Calculations on I41/amd TiO2 (anatase) as a freestanding (100) slab 8 cation layers thick (2×1 cell, with 3 × (O added as a peroxide) on each face per 72 Å² cell) with r²SCAN+rVV10 (remark: not checked against measurements) yield a ⟨d⟩ of peroxide O bound to 2 cations, surface of 2.02 Å, a Bader charge of surface peroxo-O coordinated by 2 cations, averaged of -0.55 e, a ⟨d⟩ of peroxide O bound to 3 cations, surface of 2.15 Å and a Bader charge of surface peroxo-O coordinated by 3 cations, averaged of -0.65 e.